Calculated properties

| formula | symmetry | theory | result |
|---|---|---|---|
| RbLiCaI4 | P2_1/m | r2SCAN+rVV10 | n(Rb 4p) per atom summed over filled states 6.0; mean energy of the filled rubidium 4p states measured from the valence band edge -10.15 eV; n(I 5p) per atom summed over filled states 5.7; mean energy of the filled iodine 5p states measured from the valence band edge -1.31 eV |
| BBa$_2$N$_3$Sr | P4/mmm | r²SCAN | n(Ba 5p) per atom summed over filled states 5.9; mean energy of the filled barium 5p states measured from the valence band edge -12.67 eV; n(B 2p) per atom summed over filled states 1.5; mean energy of the filled boron 2p states measured from the valence band edge -3.90 eV; n(N 2p) per atom summed over filled states 4.5; mean energy of the filled nitrogen 2p states measured from the valence band edge -2.28 eV |
| Bi$_6$In$_2$Sr$_5$ | Pbam | r2SCAN+rVV10 | n(In 5s) per atom summed over filled states 1.2; occupied In 5s band center relative to the Fermi level -5.86 eV; n(In 5p) per atom summed over filled states 2.0; n(Bi 6s) per atom summed over filled states 1.8; occupied Bi 6s band center relative to the Fermi level -10.69 eV; n(Bi 6p) per atom summed over filled states 4.2 |
| Pd6BiSe | R-3m | r²SCAN | n(Pd 4d) per atom summed over filled states 9.4; occupied Pd 4d band center relative to the Fermi level -2.53 eV; n(Bi 6s) per atom summed over filled states 1.7; occupied Bi 6s band center relative to the Fermi level -11.12 eV; n(Bi 6p) per atom summed over filled states 3.0; occupied Bi 6p band center relative to the Fermi level -4.17 eV |
| YCuIn2 | I4/mmm | r²SCAN | n(Y 4d) per atom summed over filled states 2.4; occupied Y 4d band center relative to the Fermi level -2.35 eV; n(Cu 3d) per atom summed over filled states 9.7; occupied Cu 3d band center relative to the Fermi level -3.24 eV; n(In 5s) per atom summed over filled states 1.1; occupied In 5s band center relative to the Fermi level -5.69 eV |
| Ag$_2$As$_4$LaY | P4mm | r²SCAN | n(La 5d) per atom summed over filled states 2.1; n(La 4f) per atom summed over filled states 0.2; occupied La 4f band center relative to the Fermi level -1.48 eV; n(Y 4d) per atom summed over filled states 2.0; n(Ag 4d) per atom summed over filled states 9.8; occupied Ag 4d band center relative to the Fermi level -4.61 eV |
| AgGaSr$_3$ | Cmcm | r2SCAN+rVV10 | n(Ag 4d) per atom summed over filled states 9.9; occupied Ag 4d band center relative to the Fermi level -4.72 eV; n(Ga 4s) per atom summed over filled states 1.7; occupied Ga 4s band center relative to the Fermi level -5.64 eV; n(Ga 4p) per atom summed over filled states 3.3; occupied Ga 4p band center relative to the Fermi level -0.90 eV |
| BeRb$_2$Se$_4$Ti | Fddd | r2SCAN+rVV10 | n(Rb 4p) per atom summed over filled states 6.0; mean energy of the filled rubidium 4p states measured from the valence band edge -10.66 eV; n(Ti 3d) per atom summed over filled states 2.7; mean energy of the filled titanium 3d states measured from the valence band edge -2.02 eV; n(Se 4p) per atom summed over filled states 4.7; mean energy of the filled selenium 4p states measured from the valence band edge -1.91 eV |
| NpS$_4$Tl$_5$ | C2/m | r2SCAN+rVV10 | n(Tl 6s) per atom summed over filled states 1.7; occupied Tl 6s band center relative to the Fermi level -5.62 eV; n(Tl 6p) per atom summed over filled states 1.1; n(Np 6d) per atom summed over filled states 2.0; n(Np 5f) per atom summed over filled states 4.2; occupied Np 5f band center relative to the Fermi level -0.70 eV |
| B$_2$Er$_3$Ni$_7$ | P6$_3$/mmc | r²SCAN | n(Er 5d) per atom summed over filled states 2.3; occupied Er 5d band center relative to the Fermi level -2.85 eV; n(Ni 3d) per atom summed over filled states 8.8; occupied Ni 3d band center relative to the Fermi level -2.45 eV; n(B 2p) per atom summed over filled states 2.7; occupied B 2p band center relative to the Fermi level -4.51 eV |
| Ba$_3$Ce$_2$N$_6$U | C2/m | r²SCAN | n(U 6d) per atom summed over filled states 1.9; occupied U 6d band center relative to the Fermi level -3.22 eV; n(U 5f) per atom summed over filled states 2.6; occupied U 5f band center relative to the Fermi level -1.67 eV; n(N 2p) per atom summed over filled states 4.0; occupied N 2p band center relative to the Fermi level -2.59 eV |
| C12H11Cl2HgNOS | P-1 | r2SCAN+rVV10 | n(N 2p) per atom summed over filled states 2.4; mean energy of the filled nitrogen 2p states measured from the valence band edge -6.74 eV; n(H 1s) per atom summed over filled states 0.7; mean energy of the filled hydrogen 1s states measured from the valence band edge -5.82 eV; n(Hg 5d) per atom summed over filled states 9.9; mean energy of the filled mercury 5d states measured from the valence band edge -6.05 eV |